Within r2SCAN+rVV10 with PBEsol's Born charges and ε∞, anatase TiO2 with 1 Sc for Ti and 1 V for Ti in 16 formula units (lowest arrangement found, stress-free, space group P1, the ideal anatase cell's axes a ≤ b, single domain at 0 K and fixed strain) (remark: this method missed its lab check; the cell is polar, so this may be a frozen ferroelectric's response) is found to have a lowest principal static permittivity of 27.5, a middle principal static permittivity of 52.6 and a highest principal static permittivity of 61.0. Within harmonic transition-state theory on RPBE//rev-vdW-DF2, the reaction NiCp2* + O* → Ni(cyclo[CCHCHCHCH])(Cp)* + OH* on Ni(111) is found to have a log10 of the forward rate constant in s⁻¹ (200 °C, per site at unit coverages) of 0.3, a log10 of the forward rate constant in s⁻¹ (300 °C, per site at unit coverages) of 2.5, a log10 of the forward rate constant in s⁻¹ (400 °C, per site at unit coverages) of 4.0 and a log10 of the backward rate constant in s⁻¹ (300 °C, per site at unit coverages) of -5.6. The band of the rock of BH2 bonded to Si (one mode per cell) at the reacting site after the step BH3(g) → BH2* + H* (at an adatom and the nearest rest atom (bare Si and bare Si)) on clean Si(111)-2×2 with adatoms (1.5 nm² per periodic cell) was studied in rev-vdW-DF2 (remark: the product may have lower forms), where its harmonic wavenumber equals 604 cm-1. The reaction O-[C5H15N2Si]* + Ru(EtCp)2 → O-Ru(EtCp)* + [C5H15N2Si]EtCp (Ru(EtCp)2 = bis(ethylcyclopentadienyl)ruthenium) at a full inhibitor layer of tris(dimethylamino)(methyl)silane (bound by SiMe(NMe2)3 + H* → SiC5H15N2* + C2H7N; 1.4 per nm²) on amorphous SiO2 with 4.1 OH/nm² (in-plane cell area 1.45 nm²) was studied in HSE06-D3(BJ)//r2SCAN+rVV10 (remark: not checked against measurements; from a constrained structure, not a true saddle; one patch of a glass that a learned potential made; the slab has a lower form), where its transition-state energy (relative to the separated reactants) equals 4.18 eV and its activation barrier (from the adsorbed state) equals 5.14 eV. An O atom (bonded to 3 Ga; to 4 Ga without the defect; 3.40 Å from the defect) at interstitial H (charge -1; as a hydroxyl; nearest metals Ga at 2.4 Å, Ga at 2.4 Å, Ga at 2.8 Å, Ga at 3.0 Å and Ga at 3.3 Å) in amorphous Ga2O3 was studied in r²SCAN (remark: not checked against measurements; a learned potential made the glass; metals trap two of the electrons, and in HSE06 such forms are almost never as stable as charge +1; includes a lasting rearrangement of the glass; without the cell's charged background, about 0.2 eV higher per unit of positive charge; with the core hole its sign may differ), where its initial-state O 1s binding-energy shift (relative to its element's mean in the defect-free film) equals 0.39 eV and its initial-state O 1s binding-energy shift (relative to the same atom without the defect) equals -0.28 eV. An In atom (neighbours O at 2.05, 2.06, 2.15 and 2.26 Å; H at 1.87 Å; nearest metal Ga at 3.10 Å; 1.87 Å from the defect) at an O vacancy holding two H (charge +1; as two H on metals; the missing O was bonded to 2 In, 1 Ga and 1 Zn; nearest metals In at 2.1 Å, Zn at 2.2 Å, Ga at 2.3 Å, In at 2.7 Å and Zn at 3.1 Å) in amorphous InGaZnO4 was studied in HSE06 on r2SCAN geometries (remark: a learned potential made the glass; the structure isn't a minimum in HSE06; this form is never the stable one in HSE06), where its net s spin on the atom (in its PAW sphere) equals 0.003 electrons, its net p spin on the atom (in its PAW sphere) equals 0.005 electrons and its net d spin on the atom (in its PAW sphere) equals 0.001 electrons. Within optB88-vdW//rev-vdW-DF2, CH2CH adsorbed on Rh(211) (remark: the same calculation in rev-vdW-DF2 missed its lab check) is found to have a formation energy (against CH4(g) and H2(g)) of 1.29 eV. La-doped wurtzite Ga0.75Sc0.25N with La on 16.7% of cation sites (cell and ions relaxed to zero stress, single Ga28Sc12La8N48 SQS cell) was studied in r²SCAN (remark: not checked against measurements), where its lattice constant a equals 3.419 Å and its lattice constant c equals 5.337 Å. Within r2SCAN+rVV10, polar Pca2₁ ZrO2 with cation-site fractions of 6.25% Y and 6.25% Ta ((001) film, biaxial strain ε = -2%, one quasi-random cation arrangement in a Zr28Y2Ta2O64 cell) (remark: not checked against measurements) is found to have a mean static permittivity (at fixed strain) of 23.7, a static permittivity normal to the film (at fixed strain) of 26.1, a mean optical permittivity of 5.05, a static permittivity along the long axis a (at fixed strain) of 20.3, a static permittivity along b (at fixed strain) of 24.6 and a static permittivity along the polar axis c (at fixed strain) of 26.1. tetragonal (P42/nmc) ZrO2 with La on 12.5% of the cation sites and F on 6.25% of the anion sites (stress-free, one quasi-random Zr28La4O60F4 cell) was studied in r²SCAN (remark: the same calculation in r2SCAN+rVV10 missed its lab check; the tetragonal cell is distorted, and is tetragonal only on average), where its energy relative to the polar Pca21 phase equals 12.4 meV per formula unit. Within PBEsol (partly with r2SCAN force constants) + T-matrix and Boltzmann transport, C at the Ga position in ZB AsGa (charge-neutral paramagnetic centers with 1 unpaired electron, N_def = 1×10^20 cm^-3) (remark: the same calculation in r2SCAN missed its lab check; leaves out scattering by the defect's spin or reorientation; the change in the bonds probably reaches beyond the atoms calculated; from a small supercell, whose images affect the defect strongly) is found to have a mean phonon-defect scattering rate (0.5 THz) of 0.032 ns⁻¹, a mean phonon-defect scattering rate (1 THz) of 0.59 ns⁻¹, a mean phonon-defect scattering rate (1.5 THz) of 5.1 ns⁻¹, a mean phonon-defect scattering rate (2 THz) of 27 ns⁻¹, a mean phonon-defect scattering rate (3 THz) of 67 ns⁻¹ and a mean phonon-defect scattering rate (4 THz) of 11 ns⁻¹. Within HSE, P at the Si position in beta-N4Si3 (charge -2, spin 1/2, about C1 symmetry, nucleus: P with 2 N at 1.73 to 1.76 Å, part of the defect and with the most spin) (remark: this charge is never the stable one; the isotropic part lacks core polarization) is found to have an isotropic ³¹P hyperfine coupling a of 331 MHz and an axial ³¹P hyperfine coupling b (A∥ = a + 2b) of 261 MHz. Mn at the Al position in α-Al2O3 (q = +1, 3 unpaired e⁻, directional avg., excl. free-carrier scattering) was studied in HSE06 (partly with r2SCAN force constants) + T-matrix and Boltzmann transport (remark: the same calculation in r2SCAN missed its lab check on dopants that give free carriers; the defect's scattering is probably a little low; leaves out scattering by the defect's spin or reorientation), where its lattice thermal conductivity at 300 K (1e17 defects/cm³) equals 37.3 W/(m K), its lattice thermal conductivity at 300 K (1e18 defects/cm³) equals 37.3 W/(m K), its lattice thermal conductivity at 300 K (1e19 defects/cm³) equals 37.0 W/(m K), its lattice thermal conductivity at 300 K (1e20 defects/cm³) equals 34.5 W/(m K) and its lattice thermal conductivity at 300 K (1e21 defects/cm³) equals 24.3 W/(m K). the splitting of adsorbed CH3OH into adsorbed CH3O and one hydrogen adatom on the silicon-terminated (10-11) plane of hexagonal MoSi2 was studied in rev-vdW-DF2 (remark: not checked against measurements), where its reaction energy (each species adsorbed separately) equals -1.17 eV. Within rev-vdW-DF2//r2SCAN+rVV10, adsorbed BCl3 on a fluorinated wz-ZnO (10-10) surface carrying 11.9 F atoms per nm² (coverage 0.75 per nm², reacted: split into BCl2 (on O) and Cl (on Zn), 1 B-Cl bond opened) (remark: not checked against measurements; the surface is metastable, as it has a lower form; other products may be lower) is found to have a reactive adsorption energy from the gas (negative if exothermic) of -1.46 eV. An O atom (neighbours Ga at 1.83 Å (which has 4 O), Ga at 1.84 Å (4 O), In at 2.32 Å (5 O); 2.65 Å from the defect) at interstitial H (charge -1; as H on metal; nearest metals Zn at 1.7 Å, In at 1.9 Å, Zn at 3.2 Å, Ga at 3.3 Å and Ga at 3.3 Å) in a-In–Ga–Zn–O with cation ratio In:Ga:Zn = 1:1:2 was studied in r²SCAN (remark: such values missed their lab check; a learned potential made the glass; usually not the lowest form at this charge), where its quadrupole coupling C_Q of ¹⁷O equals 4.85 MHz and its field-gradient asymmetry η equals 0.54. Within CCSD(T)//ωB97X-D3(BJ), dissociative electron ionisation of an isolated BiF5 molecule giving neutral BiF4, F⁺ and 2 outgoing electrons (remark: not checked against measurements) is found to have a thermochemical threshold energy at 0 K of 20.28 eV. Within r2SCAN+rVV10, a van der Waals stack of 5 WSe2 sheets in the order AbA, BaB, AcA, CbC, BcB (anion positions in capital letters, lowest atomic plane first) (remark: not checked against measurements) is found to have a valence band maximum relative to the vacuum above (at Γ) of -5.104 eV, a share of the valence band maximum on layer 1 from the bottom of 1 %, a share of the valence band maximum on layer 2 from the bottom of 11 %, a share of the valence band maximum on layer 3 from the bottom of 33 %, a share of the valence band maximum on layer 4 from the bottom of 43 % and a share of the valence band maximum on layer 5 from the bottom of 12 %. An O atom (bonded to 1 In, 1 Ga and 1 Zn; 2.78 Å from the defect) at an O vacancy holding one H (charge +1; as H on metal; the missing O was bonded to 2 Ga and 1 Zn; nearest metals Ga at 1.7 Å, Zn at 1.9 Å, Ga at 2.1 Å, Ga at 2.9 Å and In at 3.5 Å) in a-In–Ga–Zn–O with cation ratio In:Ga:Zn = 1:3:2 was studied in LAK on r2SCAN geometries (remark: such values missed their lab check; a learned potential made the glass), where its quadrupole coupling C_Q of ¹⁷O equals 4.34 MHz. gaseous SF2Cl⁻ (singlet, anion of: chlorodifluorosulfur) was studied in ωB97X-D3(BJ), where its shortest S-F distance (center to ligand) equals 1.624 Å, its longest S-F distance (center to ligand) equals 1.735 Å, its S-Cl distance equals 2.435 Å, its smallest Cl-S-F angle equals 88 degrees, its largest Cl-S-F angle equals 177 degrees and its F-S-F angle equals 89 degrees. The solute Ag on the (100) surface of Cu (Fm-3m) (unreconstructed, with the step along [011], on the vicinal (9 -1 1) surface with terraces 11.4 Å wide, one Ag per 7.6 Å of step, with Ag in place of a top-layer Cu atom at the step's foot) was studied in GGA-PBEsol (remark: converged only to about 0.04 eV), where its change in the work function from the clean surface's equals 0.01 eV. Within GGA-PBEsol, the coincidence interface of Ir(111) with O-terminated α-quartz SiO2(0001) (13:4 lattice match, 13.9° rotation, strains of -0.4% and -0.4% in SiO2) (remark: not checked against measurements; an idealized interface; the partner has distorted; the bare oxygen-rich face may have a lower form) is found to have a work of cleaving inside the Ir, leaving its interfacial layer attached of 5.64 J/m². the gas-phase reaction between MoOCl3 and HCl yielding the addition product Mo(OH)Cl4 was studied in ωB97X-D3(BJ), where its activation entropy at 298 K and 1 bar (from separated reactants, doublet path) equals -156.5 J/(mol K) and its zero-point contribution to the activation enthalpy (from separated reactants, doublet path) equals -0.1 kJ/mol. An O atom (bonded to 2 In and 2 Zn; 3.62 Å from the defect) at an O vacancy holding one H (charge +1; as H on metal; the missing O was bonded to 2 In, 1 Ga and 1 Zn; nearest metals In at 2.0 Å, In at 2.2 Å, Ga at 2.3 Å, Zn at 2.9 Å and Ga at 3.3 Å) in a-In–Ga–Zn–O with cation ratio In:Ga:Zn = 3:1:2 was studied in LAK on r2SCAN geometries (remark: such values missed their lab check; a learned potential made the glass), where its quadrupole coupling C_Q of ¹⁷O equals 2.40 MHz. amorphous indium gallium oxide (1:1 In:Ga) with one O replaced by F (O site with d(O–Ga) = 2.02 Å and d(O–In) = 2.09, 2.17, 2.33 Å in the defect-free cell, εF at CBM, μ = ½E(F2) and ½E(O2)) was studied in HSE (remark: a learned potential made the glass; not checked against measurements; one site in one model; the ion has left its site, so it's more like an interstitial near a neutral vacancy), where its formation energy (charge -1) equals 0.01 eV. gaseous CF3CH=CHF (name: (E)-1,3,3,3-tetrafluoropropene) was studied in binary-encounter-Bethe (BEB) theory on Hartree-Fock orbitals with an ωB97M-V threshold, where its peak total electron-impact ionization cross section equals 8.64 Å². the gas-phase reaction Te(vinyl)Cl → TeCl + vinyl was studied in a collision-limit estimate on r2SCAN-D4//PBE0-D3(BJ) (remark: not checked against measurements; spin-orbit coupling is treated only roughly), where its log10 of an upper bound on the high-pressure rate constant in s⁻¹ (200 °C) equals -8.3, its log10 of an upper bound on the high-pressure rate constant in s⁻¹ (300 °C) equals -3.7 and its log10 of an upper bound on the high-pressure rate constant in s⁻¹ (400 °C) equals -0.5. Within r2SCAN+rVV10 with HSE06 band edges, Cl at the Se position in monoclinic As2Se3 (C2/m, #12) (4i site, CN = 3 (As), d_avg = 2.62 Å, each μ equal to that of the pure element) (remark: not checked against measurements) is found to have a formation energy with Fermi level in mid gap of -0.62 eV and a most stable charge with Fermi level in mid gap of 1 e. Within GGA-PBEsol, Cu_3 cluster on the clean InP(110) surface (most stable configuration found, no reaction with the surface) (remark: the same calculation in r2SCAN+rVV10 missed its lab check; may include a change of the surface itself; an atom lies within the surface; rests on an intact structure that is metastable against reacting with the surface; the flat form isn't level) is found to have an energy per atom relative to the bulk metal of 0.90 eV and a binding energy per atom against free atoms (positive if bound) of 3.17 eV. Within B3LYP-D4/C-PCM, the second transition state in the aqueous cleavage of the Si-Si bond of SiH2(OH)-SiH(SiH3)2 (a cluster model of silicon) by HF2⁻ (3 further explicit waters, etchant at 1 mol/L, associative path; at this point: Si-Si breaks) is found to have a Si-Si distance (bond to the leaving group) of 3.143 Å and a magnitude of the imaginary frequency of 92 cm-1. Within PBEsol ΔSCF on HSE06 geometries, an Al atom (bonded to 5 O at 1.81 to 1.97 Å; 2.1 Å from the defect's centre; 1.8 Å into the amorphous Al2O3 from the interface at the Ga face (0001) of Al0.25Ga0.75N) at an O vacancy (charge 0; 0.8 Å into the amorphous Al2O3 from the interface at the Ga face (0001) of Al0.25Ga0.75N) in a stack of Al2O3/Al0.25Ga0.75N(0001) (remark: atoms' shifts narrowly missed their lab check; one small model of the interface; the glass has partly ordered; the frozen core made Al's shifts 12% off in test molecules) is found to have a core-level Al 2p binding-energy shift (relative to the same atom without the defect) of 0.26 eV, an initial-state part of the Al 2p shift (relative to the same atom without the defect) of 0.45 eV and a final-state (screening) part of the Al 2p shift (relative to the same atom without the defect) of -0.19 eV. Within LAK, F substituting for O in a stack of amorphous SiO2 sandwiched between W(110) electrodes, with 1.8 nm⁻² of excess O (in amorphous SiO2, 9.6 Å from the outermost electrode layer at interface 1, site with 2 Si nearest neighbours, areal density 8.8×10¹³ cm⁻²) (remark: one site in one model; the defect moves or rebonds away from this site; not checked against measurements) is found to have a formation energy at the electrode's Fermi level (against F2 molecules and O2 molecules) of 1.90 eV.